Relaxed structures from a DFT study of Cu substituting for Al at the coincidence interface of Al3Sc(111) with N-terminated wurtzite AlN(000-1)

They can include metastable forms and reference structures, such as a clean host or a free molecule. Learned potentials proposed many of the starting structures, and made any amorphous part.

A periodic cell (Al132CuN52Sc27), relaxed in r2SCAN with the first 42 atoms held:
212
Lattice="11.5584 0 0 -5.7792 10.0099 0 0.4357 -1.8215 26.6868" pbc="T T T"
Al 9.463 2.091 21.524
N 1.896 -0.734 21.646
N 5.02 0.044 21.645
N 8.093 0.797 21.587
N -0.288 1.554 21.588
N 5.932 3.157 21.632
N -2.54 3.924 21.591
N 0.586 4.606 21.641
N 3.678 5.422 21.628
N -1.651 6.96 21.646
N 4.521 8.515 21.634
N 2.839 2.342 21.706
N 6.767 6.238 21.708
N 1.432 7.695 21.701
Al 0.093 -0.245 22.242
Al 3.24 0.523 22.241
Al 6.345 1.363 22.238
Al 4.173 3.673 22.249
Al -1.172 5.153 22.244
Al 1.919 5.875 22.246
Al 4.947 6.727 22.242
Al -3.413 7.491 22.241
Al -0.34 8.261 22.237
Al 8.54 -0.987 22.253
Al 1.031 2.829 22.266
Al 7.252 4.425 22.26
Al 2.216 -0.417 24.783
Al 5.123 -0.433 24.786
Al 5.075 4.538 24.823
Al 2.209 4.629 24.821
Al -2.12 7.066 24.789
Al 3.72 7.064 24.816
Al 8.05 -0.421 24.884
Al 10.939 -0.405 24.853
Al 6.552 2.018 24.858
Al 0.74 2.106 24.886
Sc 3.612 2.074 24.883
Al 7.989 4.525 24.888
Al -0.712 4.599 24.859
Sc 6.587 7.032 24.88
Sc 0.801 7.121 24.885
Sc 9.444 2.069 24.973
Al 3.234 2.214 0.539
Al 1.772 4.747 0.543
Al 4.673 4.71 0.525
Al 0.327 7.235 0.525
Al 6.106 7.206 0.543
Al -3.99 9.737 0.54
Al -1.116 9.728 0.539
Al 1.811 9.727 0.542
Al 4.69 9.735 0.525
Sc 0.365 2.245 0.583
Sc 6.127 2.188 0.58
Al 9.03 2.212 0.579
Al -1.11 4.746 0.581
Al 7.545 4.71 0.579
Sc -2.583 7.236 0.586
Sc 3.231 7.228 0.58
Al 6.122 0.544 2.926
Sc 9.017 0.542 2.924
Al 0.344 0.554 2.932
Sc 3.229 0.551 2.92
Al 4.675 3.046 2.927
Al 7.567 3.047 2.95
Al 1.788 3.061 2.921
Sc 0.341 5.567 2.923
Al 3.225 5.56 2.929
Sc 6.107 5.552 2.924
Al -4.003 8.057 2.93
Al -1.112 8.061 2.93
Al 1.79 8.059 2.931
Al 4.674 8.054 2.931
Al -1.101 3.056 2.953
Al -2.558 5.557 2.954
Al 1.781 1.385 5.292
Al 4.68 1.383 5.293
Al 7.573 1.368 5.304
Al 10.447 1.367 5.318
Al 0.344 3.903 5.301
Sc 3.227 3.891 5.279
Al 6.115 3.889 5.308
Sc 9.008 3.882 5.346
Al -1.104 6.39 5.311
Al 1.779 6.39 5.308
Al 4.668 6.388 5.311
Al 7.538 6.384 5.317
Al -2.556 8.884 5.297
Sc 0.343 8.889 5.284
Al 3.232 8.887 5.313
Sc 6.113 8.885 5.296
Sc 0.344 2.276 7.65
Al 4.616 -0.294 7.66
Al 7.544 -0.317 7.696
Al 10.464 -0.298 7.732
Al 1.821 -0.234 7.665
Al 3.26 2.171 7.652
Sc 6.172 2.184 7.666
Al 9.022 2.191 7.719
Al -1.103 4.728 7.719
Al 1.822 4.707 7.69
Al 4.693 4.703 7.672
Al 7.552 4.711 7.717
Sc -2.614 7.19 7.677
Al 0.31 7.216 7.68
Sc 3.215 7.211 7.688
Al 6.083 7.256 7.731
Al 0.452 0.668 9.88
Al 4.713 2.862 9.91
Al -1.324 8.116 9.932
Al 5.936 0.353 10.02
Al 2.039 2.989 10.023
Al 1.759 7.998 10.047
Cu 4.71 8.126 9.978
Al -4.186 8.288 10.031
Sc 8.913 0.537 10.116
Al -1.094 3.036 10.129
Al 7.578 3.036 10.129
Sc 0.392 5.473 10.101
Al 3.331 5.572 10.052
Sc 6.172 5.588 10.098
Al -2.548 5.549 10.151
Sc 3.234 0.562 11.965
Sc 0.018 -0.487 12.287
Al 6.37 1.565 12.331
Al 0.795 2.731 12.344
Sc 3.862 3.864 12.283
Al -3.234 7.368 12.309
Sc -0.001 8.385 12.286
Al 9.348 2.214 12.446
Al 7.434 4.437 12.43
Al -1.253 4.965 12.435
Al 1.931 6.195 12.431
Al 4.777 6.693 12.372
Al 2.97 8.855 12.441
N 3.239 0.553 14.151
N -3.42 7.458 14.25
N 6.37 1.347 14.281
N 0.981 2.86 14.291
N 4.104 3.648 14.348
N 5.01 6.708 14.346
N -0.306 8.268 14.35
N 8.567 -0.98 14.399
N 0.122 -0.236 14.368
N 9.45 2.077 14.373
N 7.24 4.417 14.35
N -1.195 5.166 14.356
N 1.898 5.939 14.373
Al 1.933 -0.734 14.787
Al 5.002 0.066 14.797
Al 2.779 2.327 14.791
Al 5.888 3.143 14.835
Al 6.784 6.212 14.833
Al -1.635 6.975 14.833
Al 8.124 0.806 14.879
Al -0.332 1.559 14.866
Al -2.541 3.884 14.87
Al 0.579 4.656 14.857
Al 3.675 5.443 14.888
Al 1.462 7.739 14.886
Al 4.562 8.492 14.886
N 1.929 -0.738 16.711
N 5.004 0.058 16.716
N 2.787 2.328 16.71
N 5.902 3.127 16.744
N 6.796 6.216 16.742
N -1.657 6.972 16.743
N 8.121 0.817 16.806
N -0.327 1.579 16.793
N -2.541 3.882 16.8
N 0.578 4.646 16.762
N 3.679 5.43 16.785
N 1.449 7.732 16.779
N 4.566 8.498 16.782
Al 8.563 -1.007 17.295
Al 0.142 -0.242 17.259
Al 3.235 0.552 17.284
Al 6.324 1.337 17.281
Al 9.459 2.092 17.335
Al 1.034 2.858 17.284
Al 4.116 3.621 17.272
Al 7.223 4.423 17.278
Al -1.194 5.183 17.279
Al 1.898 5.939 17.307
Al 5.02 6.707 17.307
Al -3.427 7.482 17.289
Al -0.328 8.264 17.274
N 8.547 -1.02 19.195
N 0.141 -0.251 19.169
N 3.232 0.55 19.194
N 6.314 1.332 19.179
N 1.059 2.853 19.186
N 4.126 3.624 19.186
N 7.217 4.44 19.184
N -1.186 5.193 19.181
N 1.897 5.932 19.207
N 5.012 6.712 19.208
N -3.431 7.479 19.199
N -0.324 8.262 19.192
N 9.462 2.091 19.332
Al 1.91 -0.742 19.743
Al 5.002 0.039 19.742
Al 8.043 0.74 19.68
Al -0.214 1.538 19.68
Al 5.903 3.139 19.737
Al -2.565 3.995 19.681
Al 0.583 4.64 19.745
Al 3.679 5.421 19.732
Al -1.648 6.98 19.74
Al 4.554 8.502 19.737
Al 2.826 2.346 19.772
Al 6.775 6.226 19.773
Al 1.438 7.708 19.764

A periodic cell (Al132CuN52Sc27), relaxed in r2SCAN with the first 42 atoms held:
212
Lattice="11.5584 0 0 -5.7792 10.0099 0 0.4357 -1.8215 26.6868" pbc="T T T"
Al 9.463 2.091 21.524
N 1.896 -0.734 21.646
N 5.02 0.044 21.645
N 8.093 0.797 21.587
N -0.288 1.554 21.588
N 5.932 3.157 21.632
N -2.54 3.924 21.591
N 0.586 4.606 21.641
N 3.678 5.422 21.628
N -1.651 6.96 21.646
N 4.521 8.515 21.634
N 2.839 2.342 21.706
N 6.767 6.238 21.708
N 1.432 7.695 21.701
Al 0.093 -0.245 22.242
Al 3.24 0.523 22.241
Al 6.345 1.363 22.238
Al 4.173 3.673 22.249
Al -1.172 5.153 22.244
Al 1.919 5.875 22.246
Al 4.947 6.727 22.242
Al -3.413 7.491 22.241
Al -0.34 8.261 22.237
Al 8.54 -0.987 22.253
Al 1.031 2.829 22.266
Al 7.252 4.425 22.26
Al 2.216 -0.417 24.783
Al 5.123 -0.433 24.786
Al 5.075 4.538 24.823
Al 2.209 4.629 24.821
Al -2.12 7.066 24.789
Al 3.72 7.064 24.816
Al 8.05 -0.421 24.884
Al 10.939 -0.405 24.853
Al 6.552 2.018 24.858
Al 0.74 2.106 24.886
Sc 3.612 2.074 24.883
Al 7.989 4.525 24.888
Al -0.712 4.599 24.859
Sc 6.587 7.032 24.88
Sc 0.801 7.121 24.885
Sc 9.444 2.069 24.973
Al 3.255 2.218 0.535
Al 4.694 4.714 0.525
Al 1.791 4.752 0.544
Al 0.347 7.237 0.526
Al 6.126 7.207 0.544
Al -3.972 9.739 0.535
Al -1.095 9.73 0.537
Al 1.833 9.73 0.541
Al 4.708 9.739 0.524
Sc 0.385 2.248 0.581
Sc 6.149 2.189 0.584
Al 9.05 2.216 0.58
Al -1.091 4.749 0.583
Al 7.566 4.713 0.585
Sc -2.562 7.239 0.587
Sc 3.25 7.232 0.581
Al 6.162 0.548 2.93
Sc 9.054 0.548 2.924
Al 0.379 0.56 2.925
Sc 3.264 0.558 2.906
Al 1.821 3.07 2.919
Al 4.713 3.055 2.922
Sc 0.379 5.574 2.928
Al 3.261 5.572 2.932
Sc 6.143 5.559 2.932
Al -3.969 8.061 2.924
Al -1.074 8.064 2.933
Al 1.827 8.064 2.935
Al 4.707 8.058 2.932
Al -1.068 3.065 2.953
Al 7.605 3.052 2.955
Al -2.52 5.564 2.962
Al 1.832 1.399 5.279
Al 4.738 1.391 5.281
Al 7.631 1.375 5.315
Al 10.498 1.386 5.314
Al 0.391 3.912 5.309
Sc 3.281 3.909 5.267
Al 6.174 3.901 5.321
Al -1.045 6.389 5.331
Al 1.836 6.399 5.332
Al 4.73 6.397 5.329
Al 7.608 6.392 5.32
Al -2.5 8.883 5.275
Sc 0.398 8.88 5.297
Al 3.282 8.895 5.321
Sc 6.168 8.895 5.283
Sc 9.063 3.894 5.358
Al 4.727 -0.293 7.548
Al 1.822 -0.267 7.593
Al 3.332 2.265 7.555
Al 7.592 -0.316 7.707
Al 10.512 -0.244 7.678
Sc 6.232 2.189 7.692
Al 9.069 2.21 7.716
Sc 0.396 2.278 7.674
Al 1.897 4.707 7.697
Al 4.771 4.708 7.703
Al 7.626 4.76 7.736
Sc -2.497 7.236 7.705
Sc 3.307 7.231 7.741
Al 6.202 7.286 7.71
Al -1.041 4.752 7.752
Al 0.392 7.215 7.763
Cu 3.324 0.574 9.351
Al 0.57 0.678 9.957
Al 4.81 2.807 10.01
Al 2.156 2.915 10.043
Al 4.776 8.204 10.046
Al 5.8 0.198 10.084
Sc 8.935 0.561 10.088
Al 7.636 3.106 10.127
Sc 0.504 5.348 10.126
Al 3.4 5.504 10.053
Al -2.428 5.648 10.133
Sc 6.261 5.718 10.134
Al 1.751 7.992 10.132
Al -1.073 3.016 10.167
Al -3.756 8.44 10.174
Sc 3.191 0.69 12.047
Sc -0.479 8.008 12.026
Sc 0.053 -0.525 12.336
Al 6.355 1.584 12.302
Al 0.811 2.769 12.328
Sc 3.85 3.892 12.323
Al 9.285 2.213 12.434
Al -1.299 4.988 12.442
Al 1.941 6.186 12.401
Al 4.761 6.686 12.427
Al -3.358 7.194 12.406
Al 2.977 8.906 12.425
Al 7.424 4.438 12.453
N 3.206 0.548 14.207
N 6.337 1.341 14.248
N -0.354 8.24 14.198
N 0.958 2.861 14.285
N 1.869 5.955 14.34
N -3.49 7.449 14.325
N 0.102 -0.232 14.399
N 9.425 2.071 14.358
N 4.077 3.648 14.376
N 7.209 4.406 14.377
N -1.218 5.148 14.369
N 4.981 6.704 14.379
N 2.745 9.028 14.361
Al 4.988 0.027 14.746
Al 1.907 -0.74 14.833
Al 2.753 2.325 14.814
Al 5.861 3.127 14.844
Al 0.558 4.659 14.848
Al -1.673 6.968 14.808
Al 1.396 7.753 14.83
Al 8.09 0.803 14.86
Al -0.356 1.565 14.869
Al -2.566 3.874 14.877
Al 3.639 5.449 14.899
Al 6.743 6.194 14.879
Al 4.524 8.495 14.885
N 1.905 -0.741 16.741
N 4.995 0.036 16.687
N 2.765 2.326 16.725
N -1.67 6.973 16.729
N 1.414 7.735 16.741
N 8.101 0.813 16.79
N -0.348 1.583 16.796
N 5.88 3.113 16.75
N -2.56 3.876 16.805
N 0.565 4.647 16.754
N 3.651 5.431 16.792
N 6.767 6.203 16.776
N 4.535 8.499 16.782
Al 8.531 -1.01 17.285
Al 0.117 -0.241 17.262
Al 3.226 0.545 17.276
Al 6.303 1.321 17.274
Al 9.438 2.088 17.336
Al 1.016 2.86 17.289
Al 4.096 3.62 17.275
Al 7.202 4.409 17.287
Al -1.209 5.182 17.27
Al 1.872 5.947 17.3
Al 4.993 6.708 17.314
Al -3.443 7.474 17.29
Al -0.348 8.258 17.278
N 8.53 -1.023 19.189
N 0.126 -0.252 19.171
N 3.228 0.548 19.191
N 6.302 1.325 19.174
N 1.047 2.854 19.189
N 4.116 3.625 19.188
N 7.207 4.433 19.191
N -1.196 5.192 19.175
N 1.882 5.936 19.203
N 4.997 6.713 19.213
N -3.438 7.473 19.201
N -0.335 8.258 19.192
N 9.451 2.087 19.332
Al 1.902 -0.744 19.738
Al 4.993 0.036 19.744
Al 8.033 0.737 19.681
Al -0.223 1.537 19.679
Al 5.893 3.134 19.737
Al -2.574 3.993 19.68
Al 0.572 4.641 19.744
Al 3.667 5.422 19.732
Al -1.658 6.976 19.741
Al 4.541 8.503 19.736
Al 2.818 2.344 19.769
Al 6.765 6.224 19.77
Al 1.426 7.708 19.768

A periodic cell (Al133N52Sc27), relaxed in r2SCAN with the first 42 atoms held:
212
Lattice="11.5584 0 0 -5.7792 10.0099 0 0.4357 -1.8215 26.6868" pbc="T T T"
Al 9.463 2.091 21.524
N 1.896 -0.734 21.646
N 5.02 0.044 21.645
N 8.093 0.797 21.587
N -0.288 1.554 21.588
N 5.932 3.157 21.632
N -2.54 3.924 21.591
N 0.586 4.606 21.641
N 3.678 5.422 21.628
N -1.651 6.96 21.646
N 4.521 8.515 21.634
N 2.839 2.342 21.706
N 6.767 6.238 21.708
N 1.432 7.695 21.701
Al 0.093 -0.245 22.242
Al 3.24 0.523 22.241
Al 6.345 1.363 22.238
Al 4.173 3.673 22.249
Al -1.172 5.153 22.244
Al 1.919 5.875 22.246
Al 4.947 6.727 22.242
Al -3.413 7.491 22.241
Al -0.34 8.261 22.237
Al 8.54 -0.987 22.253
Al 1.031 2.829 22.266
Al 7.252 4.425 22.26
Al 2.216 -0.417 24.783
Al 5.123 -0.433 24.786
Al 5.075 4.538 24.823
Al 2.209 4.629 24.821
Al -2.12 7.066 24.789
Al 3.72 7.064 24.816
Al 8.05 -0.421 24.884
Al 10.939 -0.405 24.853
Al 6.552 2.018 24.858
Al 0.74 2.106 24.886
Sc 3.612 2.074 24.883
Al 7.989 4.525 24.888
Al -0.712 4.599 24.859
Sc 6.587 7.032 24.88
Sc 0.801 7.121 24.885
Sc 9.444 2.069 24.973
Al 3.259 2.217 0.531
Al 1.796 4.75 0.542
Al 4.699 4.712 0.523
Al 0.351 7.234 0.52
Al 6.131 7.206 0.541
Al -3.967 9.737 0.531
Al -1.092 9.729 0.532
Al 1.838 9.729 0.535
Al 4.713 9.738 0.521
Sc 0.39 2.248 0.576
Sc 6.154 2.189 0.578
Al 9.056 2.215 0.576
Al -1.087 4.747 0.579
Al 7.571 4.712 0.582
Sc -2.558 7.237 0.583
Sc 3.256 7.229 0.575
Al 6.17 0.548 2.916
Sc 9.062 0.544 2.916
Al 0.387 0.558 2.916
Sc 3.271 0.557 2.901
Al -1.058 3.063 2.946
Al 1.827 3.067 2.914
Al 4.719 3.055 2.913
Al 7.613 3.051 2.947
Sc 0.386 5.572 2.924
Al 3.269 5.566 2.925
Sc 6.153 5.556 2.928
Al -3.959 8.058 2.917
Al -1.069 8.061 2.921
Al 1.839 8.057 2.919
Al 4.715 8.053 2.921
Al -2.511 5.563 2.958
Al 1.845 1.392 5.271
Al 4.746 1.388 5.266
Al 7.646 1.374 5.298
Al 10.51 1.381 5.3
Al 0.402 3.908 5.303
Sc 3.29 3.899 5.265
Al 6.185 3.898 5.311
Sc 9.076 3.892 5.35
Al -1.037 6.39 5.329
Al 1.848 6.388 5.322
Al 4.738 6.39 5.317
Al 7.625 6.393 5.32
Al -2.485 8.884 5.262
Sc 0.425 8.871 5.261
Al 3.298 8.882 5.302
Sc 6.177 8.885 5.27
Al 4.833 -0.318 7.473
Al 1.786 -0.269 7.562
Al 3.34 2.241 7.575
Al 7.645 -0.31 7.666
Al 10.507 -0.26 7.653
Sc 6.25 2.193 7.672
Al 9.085 2.217 7.701
Sc 0.398 2.271 7.663
Al 1.899 4.693 7.689
Al 4.781 4.708 7.679
Al -1.036 4.757 7.746
Al 7.643 4.761 7.726
Al 0.412 7.203 7.739
Sc 3.313 7.211 7.724
Sc -2.486 7.271 7.725
Al 6.198 7.263 7.698
Al 3.458 0.308 9.479
Al 0.536 0.656 9.926
Al 6.036 0.273 10.046
Al 2.15 2.879 10.032
Al 4.825 2.859 9.97
Al 3.392 5.484 10.049
Al 4.746 8.169 10.049
Sc 8.981 0.557 10.072
Al 7.668 3.097 10.11
Sc 0.5 5.352 10.123
Al -2.439 5.633 10.125
Sc 6.244 5.678 10.125
Al 1.775 7.972 10.132
Al -1.063 3.018 10.162
Al -3.937 8.318 10.173
Sc -0.506 8.048 11.983
Sc 3.112 0.7 12.136
Sc 0.019 -0.493 12.339
Al 6.333 1.631 12.326
Al 0.815 2.768 12.342
Sc 3.855 3.867 12.324
Al 9.298 2.209 12.437
Al -1.304 5.016 12.445
Al 1.933 6.18 12.402
Al 4.755 6.674 12.432
Al -3.353 7.193 12.426
Al 2.974 8.899 12.425
Al 7.4 4.416 12.459
N -0.361 8.247 14.183
N 3.197 0.547 14.255
N 6.331 1.341 14.261
N 0.95 2.868 14.303
N 1.86 5.959 14.341
N -3.498 7.447 14.337
N 8.518 -0.981 14.36
N 0.093 -0.232 14.405
N 9.422 2.074 14.362
N 4.07 3.648 14.383
N 7.205 4.405 14.386
N -1.225 5.152 14.37
N 4.975 6.703 14.382
Al 1.891 -0.748 14.849
Al 4.987 0.025 14.76
Al 2.743 2.335 14.832
Al -1.674 6.974 14.806
Al 1.386 7.757 14.826
Al 8.086 0.804 14.864
Al -0.361 1.568 14.877
Al 5.855 3.129 14.853
Al -2.57 3.877 14.882
Al 0.55 4.665 14.854
Al 3.631 5.45 14.899
Al 6.737 6.191 14.886
Al 4.517 8.493 14.887
N 4.993 0.034 16.697
N 2.761 2.331 16.737
N -1.673 6.976 16.729
N 1.409 7.737 16.74
N 1.897 -0.743 16.753
N 8.098 0.814 16.793
N -0.352 1.583 16.803
N 5.875 3.115 16.758
N -2.563 3.878 16.809
N 0.56 4.651 16.76
N 3.645 5.433 16.793
N 6.761 6.202 16.781
N 4.529 8.499 16.784
Al 8.526 -1.01 17.287
Al 0.11 -0.242 17.268
Al 3.221 0.545 17.278
Al 6.3 1.321 17.278
Al 9.435 2.089 17.341
Al 1.01 2.863 17.294
Al 4.091 3.623 17.281
Al 7.199 4.41 17.291
Al -1.213 5.185 17.273
Al 1.868 5.95 17.302
Al 4.987 6.708 17.316
Al -3.447 7.472 17.294
Al -0.351 8.258 17.284
N 8.527 -1.023 19.19
N 0.123 -0.252 19.175
N 3.225 0.549 19.193
N 6.301 1.326 19.177
N 1.044 2.856 19.192
N 4.114 3.627 19.192
N 7.205 4.433 19.193
N -1.199 5.193 19.177
N 1.88 5.938 19.205
N 4.994 6.713 19.214
N -3.44 7.473 19.204
N -0.337 8.258 19.196
N 9.448 2.088 19.334
Al 1.9 -0.744 19.738
Al 4.99 0.036 19.745
Al 8.03 0.738 19.683
Al -0.225 1.537 19.681
Al 5.891 3.135 19.738
Al -2.576 3.994 19.682
Al 0.57 4.642 19.746
Al 3.664 5.423 19.734
Al -1.66 6.976 19.743
Al 4.538 8.503 19.738
Al 2.816 2.344 19.77
Al 6.763 6.224 19.771
Al 1.424 7.709 19.77

A periodic cell (Al132CuN52Sc27), relaxed in r2SCAN with the first 42 atoms held:
212
Lattice="11.5584 0 0 -5.7792 10.0099 0 0.4357 -1.8215 26.6868" pbc="T T T"
Al 9.463 2.091 21.524
N 1.896 -0.734 21.646
N 5.02 0.044 21.645
N 8.093 0.797 21.587
N -0.288 1.554 21.588
N 5.932 3.157 21.632
N -2.54 3.924 21.591
N 0.586 4.606 21.641
N 3.678 5.422 21.628
N -1.651 6.96 21.646
N 4.521 8.515 21.634
N 2.839 2.342 21.706
N 6.767 6.238 21.708
N 1.432 7.695 21.701
Al 0.093 -0.245 22.242
Al 3.24 0.523 22.241
Al 6.345 1.363 22.238
Al 4.173 3.673 22.249
Al -1.172 5.153 22.244
Al 1.919 5.875 22.246
Al 4.947 6.727 22.242
Al -3.413 7.491 22.241
Al -0.34 8.261 22.237
Al 8.54 -0.987 22.253
Al 1.031 2.829 22.266
Al 7.252 4.425 22.26
Al 2.216 -0.417 24.783
Al 5.123 -0.433 24.786
Al 5.075 4.538 24.823
Al 2.209 4.629 24.821
Al -2.12 7.066 24.789
Al 3.72 7.064 24.816
Al 8.05 -0.421 24.884
Al 10.939 -0.405 24.853
Al 6.552 2.018 24.858
Al 0.74 2.106 24.886
Sc 3.612 2.074 24.883
Al 7.989 4.525 24.888
Al -0.712 4.599 24.859
Sc 6.587 7.032 24.88
Sc 0.801 7.121 24.885
Sc 9.444 2.069 24.973
Al 3.226 2.234 0.539
Al 4.664 4.729 0.526
Al 1.761 4.767 0.543
Al 6.095 7.223 0.545
Al 0.318 7.252 0.526
Al -1.123 9.746 0.535
Al 1.804 9.747 0.543
Al -4 9.756 0.535
Al 4.678 9.754 0.524
Sc 6.117 2.207 0.584
Al 9.02 2.231 0.584
Sc 0.356 2.267 0.587
Al 7.537 4.727 0.581
Al -1.119 4.764 0.583
Sc 3.22 7.245 0.581
Sc -2.592 7.255 0.583
Al 0.323 0.588 2.924
Sc 3.211 0.584 2.907
Al 6.108 0.578 2.925
Sc 8.998 0.575 2.931
Al 1.769 3.098 2.93
Al 4.658 3.082 2.934
Sc 0.323 5.602 2.925
Al 3.207 5.596 2.938
Sc 6.088 5.587 2.93
Al -4.023 8.088 2.921
Al -1.129 8.093 2.926
Al 1.774 8.092 2.933
Al 4.649 8.084 2.932
Al -1.12 3.094 2.958
Al 7.545 3.08 2.961
Al -2.575 5.588 2.955
Al 1.75 1.44 5.282
Al 4.66 1.438 5.277
Al 7.543 1.427 5.32
Al 10.417 1.43 5.322
Sc 3.214 3.948 5.3
Al 6.093 3.944 5.333
Al 0.316 3.956 5.317
Al -1.126 6.433 5.313
Al 1.758 6.439 5.323
Al 4.643 6.435 5.333
Al 7.52 6.427 5.311
Al -2.584 8.932 5.28
Sc 0.316 8.938 5.283
Al 3.198 8.943 5.329
Sc 6.076 8.93 5.269
Sc 8.978 3.936 5.359
Al 3.211 2.273 7.55
Al 4.641 -0.256 7.592
Al 1.694 -0.213 7.558
Al 7.47 -0.242 7.707
Al 10.418 -0.191 7.704
Sc 0.309 2.335 7.692
Sc 6.081 2.26 7.705
Al 8.943 2.256 7.733
Al -1.127 4.782 7.718
Al 1.798 4.765 7.708
Sc -2.63 7.247 7.677
Al 0.277 7.258 7.676
Sc 3.186 7.29 7.741
Al 6.077 7.331 7.7
Al 4.657 4.773 7.77
Al 7.505 4.763 7.755
Cu 3.165 0.627 9.353
Al 0.478 0.791 10.008
Al 1.614 8.075 10.041
Al -1.339 8.203 9.961
Al -4.065 8.455 10.04
Sc 8.796 0.594 10.134
Al 2.245 2.957 10.088
Al -1.19 3.09 10.128
Al 7.422 3.112 10.128
Sc 0.366 5.494 10.086
Al 3.305 5.56 10.14
Sc 6.22 5.804 10.132
Al 4.638 8.239 10.055
Al 5.665 0.579 10.184
Al -2.532 5.604 10.171
Sc 3.132 0.438 12.048
Sc 4.428 3.603 12.017
Sc 11.582 -0.571 12.335
Al 0.77 2.712 12.304
Al -3.274 7.351 12.313
Sc -0.019 8.358 12.324
Al 6.571 1.521 12.424
Al 7.44 4.402 12.442
Al -1.234 4.94 12.428
Al 1.9 6.178 12.415
Al 4.779 6.637 12.402
Al 2.932 8.835 12.441
Al 9.34 2.216 12.462
N 3.251 0.521 14.208
N 0.998 2.829 14.246
N 4.148 3.608 14.193
N -1.181 5.145 14.349
N 1.92 5.9 14.34
N 5.011 6.671 14.34
N -3.415 7.433 14.264
N 0.131 -0.266 14.398
N 6.409 1.286 14.351
N 9.471 2.057 14.39
N 7.26 4.405 14.367
N -0.301 8.24 14.376
N 2.806 9.002 14.401
Al 2.813 2.327 14.742
Al 1.941 -0.761 14.819
Al 5.017 0.038 14.833
Al 5.909 3.107 14.807
Al 0.596 4.625 14.836
Al 3.69 5.365 14.833
Al 6.793 6.187 14.843
Al -1.632 6.948 14.844
Al 8.159 0.772 14.912
Al -0.31 1.539 14.87
Al -2.524 3.865 14.878
Al 1.48 7.702 14.879
Al 4.565 8.457 14.9
N 1.937 -0.758 16.733
N 5.016 0.034 16.742
N 2.807 2.327 16.68
N 5.905 3.111 16.728
N 0.589 4.625 16.745
N 3.691 5.392 16.749
N 6.8 6.2 16.748
N 8.145 0.794 16.831
N -0.308 1.564 16.796
N -2.53 3.865 16.806
N -1.651 6.949 16.751
N 1.463 7.704 16.774
N 4.572 8.471 16.79
Al 8.571 -1.032 17.305
Al 0.148 -0.26 17.263
Al 3.243 0.544 17.276
Al 6.337 1.321 17.276
Al 9.477 2.078 17.342
Al 1.055 2.844 17.277
Al 4.129 3.602 17.277
Al 7.228 4.404 17.272
Al -1.181 5.164 17.28
Al 1.915 5.911 17.293
Al 5.021 6.678 17.3
Al -3.42 7.462 17.299
Al -0.316 8.24 17.277
N 8.55 -1.035 19.202
N 0.142 -0.261 19.172
N 3.235 0.546 19.191
N 6.321 1.326 19.177
N 1.069 2.844 19.182
N 4.133 3.614 19.187
N 7.222 4.429 19.18
N -1.176 5.182 19.181
N 1.906 5.917 19.198
N 5.012 6.696 19.204
N -3.426 7.467 19.206
N -0.317 8.248 19.194
N 9.471 2.084 19.336
Al 1.914 -0.749 19.741
Al 5.007 0.031 19.737
Al 8.049 0.731 19.677
Al -0.208 1.53 19.68
Al 5.91 3.13 19.738
Al -2.56 3.988 19.679
Al 0.59 4.629 19.744
Al 3.683 5.41 19.735
Al -1.642 6.97 19.741
Al 4.558 8.49 19.737
Al 2.832 2.337 19.774
Al 6.778 6.215 19.771
Al 1.442 7.695 19.764
